Compound	Space group	Case	Theory	Remark	Result
tetragonal perovskite barium metatitanate	-	Ba-site Mo (Mo_{Ba})	HSE06 hybrid DFT	By its imaginary polar vibration the perfect crystal would distort at 0 K, and these numbers are for the undistorted form	ZPL (h⁺ capture at q = +3) 1.77 eV; reorganization energy for hole capture by the q = +3 defect 0.85 eV; mean phonon energy E_ph for capture of a hole by the +3 charge state 74 meV; lower limit on the Huang–Rhys factor for hole capture by a center of charge +3 11.6; classical barrier for nonradiative hole capture in charge state +3 0.25 eV; emission peak energy for radiative hole capture in charge state +3 0.92 eV
AlBeLa3S7	P63	Al-site Si (Si_{Al})	r2SCAN with HSE06 band edges	further charges may be stable	ZPL (h⁺ capture at q = -1) 1.73 eV; reorganization energy for hole capture by the q = -1 defect 0.65 eV; mean phonon energy E_ph for capture of a hole by the -1 charge state 32 meV; lower limit on the Huang–Rhys factor for hole capture by a center of charge -1 20.4; classical barrier for nonradiative hole capture in charge state -1 0.45 eV; emission peak energy for radiative hole capture in charge state -1 1.08 eV